Simulation summary

At the DFT-PBEsol level, ordered SnSe0.5S1.5 (R-3m) (-2.4% (0001) biaxial strain) shows a lowest optical-branch frequency at the BZ center (negative for an imaginary mode) of 50.31 1/cm.
According to PET-OMAD-S+D3(BJ) (machine-learned potential), rhombohedral KNbO3 (R3m) (+1.5% uniaxial strain along [1-100]) has a lowest optical-branch frequency at the BZ center (negative for an imaginary mode) of 79.21 1/cm.
According to DFT-r2SCAN, NaLiGa2Te4 (I-4) has a lowest optical-branch frequency at the BZ center (negative for an imaginary mode) of 41.44 1/cm.
According to rVV10, InHBr2 (P6_3/mmc) has a lowest optical-branch frequency at the BZ center (negative for an imaginary mode) of 13.85 1/cm.
According to DFT-PBEsol, TiMo2Si2C5 (P3m1) has a lowest optical-branch frequency at the BZ center (negative for an imaginary mode) of 59.55 1/cm.
According to DFT-PBEsol, TaC (Cmcm) has a lowest optical-branch frequency at the BZ center (negative for an imaginary mode) of 143.5 1/cm.
According to DFT-r2SCAN, stannite Cu2CdGeSe4 (I-42m) (+0.8% uniaxial strain along [100]) has a lowest optical-branch frequency at the BZ center (negative for an imaginary mode) of 46.35 1/cm.
According to DFT (LDA), AlP (P42/mnm) has a lowest optical-branch frequency at the BZ center (negative for an imaginary mode) of 38.91 1/cm.
At the DFT-PBEsol level, PdAg5 (Cmmm) shows a lowest optical-branch frequency at the BZ center (negative for an imaginary mode) of 104.5 1/cm.
At the DFT-r2SCAN level, MgCrO2 (P4/mmm) (remark: not the ground state) shows a lowest optical-branch frequency at the BZ center (negative for an imaginary mode) of 234.0 1/cm.
According to PET-OMat-S (machine-learned potential), ordered AlAs0.75Sb0.25 (P3m1) (using the Ga4As3Sb cell parameters) has a lowest optical-branch frequency at the BZ center (negative for an imaginary mode) of 46.64 1/cm.
According to DFT-PBEsol, Au3Sn6BiSb2 (C2/m) has a lowest optical-branch frequency at the BZ center (negative for an imaginary mode) of 33.00 1/cm.
According to PET-MAD-S 1.6 (machine-learned potential), FeRu3Ga12 (Amm2) (+3.6% biaxial (001) strain at constant perpendicular cell length) has a lowest optical-branch frequency at the BZ center (negative for an imaginary mode) of 54.41 1/cm.
At the DFT-HSE06 level, NbRu2Al (Fm-3m) (+1.5% [111] uniaxial strain) shows a lowest optical-branch frequency at the BZ center (negative for an imaginary mode) of 200.7 1/cm.
At the HSEsol level, Ba2MoCuN (P4/mmm) (remark: doubtful) shows a lowest optical-branch frequency at the BZ center (negative for an imaginary mode) of 16.21 1/cm.
At the DFT-PBEsol level, MgTe (F-43m) (+1.6% [001] uniaxial strain) shows a lowest optical-branch frequency at the BZ center (negative for an imaginary mode) of 237.6 1/cm, a lattice thermal conductivity (κxx + κyy + κzz)/3 at 300 K of 11.30 W m⁻¹ K⁻¹, an in-plane (⊥ c) lattice thermal conductivity at 300 K of 11.12 W m⁻¹ K⁻¹, a c-axis component of the lattice thermal conductivity tensor at 300 K of 11.68 W m⁻¹ K⁻¹ and a mean κ_lat of the monoisotopic crystal at T = 300 K of 11.66 W m⁻¹ K⁻¹.
At the DFT-HSE06 level, PdPt2Bi2 (R-3m) (-2% (0001) biaxial strain) shows a lowest optical-branch frequency at the BZ center (negative for an imaginary mode) of 80.74 1/cm.
According to DFT-HSE06, BaAu2Si2 (I4/mmm) has a lowest optical-branch frequency at the BZ center (negative for an imaginary mode) of 50.83 1/cm.
At the PET-OMat-S+D3(BJ) (machine-learned potential) level, ScPS2Se2 (C2) shows a lowest optical-branch frequency at the BZ center (negative for an imaginary mode) of 50.45 1/cm.
According to MACE-MPA-0 (machine-learned potential), Hf2V3Pt (R-3m) has a lowest optical-branch frequency at the BZ center (negative for an imaginary mode) of 77.96 1/cm.
According to SevenNet-0 (machine-learned potential), ZrPtPdIn (F-43m) has a lowest optical-branch frequency at the BZ center (negative for an imaginary mode) of 47.64 1/cm.
At the DFT-HSE06 level, Y2CuSn (P4/mmm) shows a lowest optical-branch frequency at the BZ center (negative for an imaginary mode) of 36.78 1/cm.
At the GFN1-xTB (tight binding) level, Si3CGe2 (I-4m2) shows a lowest optical-branch frequency at the BZ center (negative for an imaginary mode) of 87.61 1/cm.
At the HISS level, B2 PdAl (+2.4% (001) biaxial strain) (remark: doubtful: the k-mesh, or the interpolation on it, may be too coarse) shows a lowest optical-branch frequency at the BZ center (negative for an imaginary mode) of 217.4 1/cm.
According to r2SCAN+D3(BJ), ordered InSe0.75S0.25 (R3m) (under 0.5 GPa pressure) has a lowest optical-branch frequency at the BZ center (negative for an imaginary mode) of 20.78 1/cm.
At the DFT-PBEsol level, CdHg2Zn2Se5 (R3m) shows a lowest optical-branch frequency at the BZ center (negative for an imaginary mode) of 19.47 1/cm.
According to DFT-PBEsol, Ti5Ga (Cmmm) (+3% [001] uniaxial strain) has a lowest optical-branch frequency at the BZ center (negative for an imaginary mode) of 149.6 1/cm.
According to DFT-PBEsol, ZrGeO4 (I41/a) (+0.75% biaxial strain in the (001) plane) has a lowest optical-branch frequency at the BZ center (negative for an imaginary mode) of 159.8 1/cm.
At the DFT-r2SCAN level, KVI3 (P6_3/mmc) (remark: not the ground state) shows a lowest optical-branch frequency at the BZ center (negative for an imaginary mode) of -28.52 1/cm.
At the DFT-HSE06 level, Mo2Ru3Ni (P3m1) shows a lowest optical-branch frequency at the BZ center (negative for an imaginary mode) of 62.16 1/cm.
According to DFT-r2SCAN, Zr3Mg (Pmmm) (using the Zr3Zn cell parameters) has a lowest optical-branch frequency at the BZ center (negative for an imaginary mode) of 118.8 1/cm.
According to MACE-MPA-0 (machine-learned potential), VWRhNi (Pmmm) (on the lattice of VWRhPt) has a lowest optical-branch frequency at the BZ center (negative for an imaginary mode) of 80.22 1/cm.